{"formula": "SnZrSe4", "sg": "P2/m", "xc": "DFT-HSE06", "calculated lowest direct bandgap [eV]": 0.93}
{"formula": "Al22Mg7O40", "sg": "Cm", "xc": "DFT-HSE06", "calculated lowest direct bandgap [eV]": 5.60}
{"formula": "P2-NaCoO2", "sg": "P63/mmc", "xc": "r2SCANh", "calculated lowest direct bandgap [eV]": 3.34, "density [g/cm3]": 5.12, "E_hull (compound itself excluded from the hull) [meV per atom]": 13}
{"formula": "As2Se3 (arsenic selenide)", "sg": "C2/m", "xc": "DFT-HSE06", "calculated lowest direct bandgap [eV]": 1.14, "bandgap calculated with spin–orbit coupling (SOC) [eV]": 1.03, "experiment": "As2Se3 (amorphous): optical gap = 1.73 eV (optical absorption and reflectivity); As2Se3 (phase not stated): smallest direct gap = 2.2 eV (single crystal, optical absorption and photoconduction)"}
{"formula": "VCsTeO6", "sg": "Imma", "xc": "DFT-HSE06", "calculated lowest direct bandgap [eV]": 2.89}
{"formula": "BeLi2SiS4", "sg": "I-4", "xc": "DFT-HSE06", "calculated lowest direct bandgap [eV]": 4.20}
{"formula": "Ga3SiCN3", "sg": "P3m1", "xc": "DFT-HSE06", "calculated lowest direct bandgap [eV]": 3.52}
{"formula": "Ti3Sr2O8", "sg": "C2/m", "xc": "DFT-r2SCAN", "calculated lowest direct bandgap [eV]": 3.40, "bandgap calculated with spin–orbit coupling (SOC) [eV]": 3.25}
{"formula": "Na3Si3N5", "sg": "P-1", "xc": "DFT-HSE06", "calculated lowest direct bandgap [eV]": 4.64}
{"formula": "ZnLi6O4", "sg": "P42/nmc", "xc": "DFT-HSE06", "calculated lowest direct bandgap [eV]": 5.50}
{"formula": "SnZnSrSe4", "sg": "Ama2", "xc": "DFT-HSE06", "calculated lowest direct bandgap [eV]": 2.68, "bandgap calculated with spin–orbit coupling (SOC) [eV]": 2.56, "experiment": "SnZnSrSe4 (orthorhombic): band gap = 2.14 eV"}
{"formula": "AlCdCuTe3", "sg": "Cm", "xc": "DFT-HSE06", "calculated lowest direct bandgap [eV]": 1.52, "bandgap calculated with spin–orbit coupling (SOC) [eV]": 1.36}